Computed values

HfPd2Cu in I4/mmm was studied in HSE06, where its N(E) within ~0.2 eV of EF equals 0.314 states/eV per atom and its mean Fermi speed equals 6.501 10⁵ m/s.